Calculated properties

At the r2SCAN+U level, CoMnO2(BO3) (space group P2_1/c) shows an enthalpy of formation of -1.84 eV/atom.
According to r2SCAN+rVV10, ZnSn2SiO5 (space group P-1) has an enthalpy of formation of -1.93 eV/atom.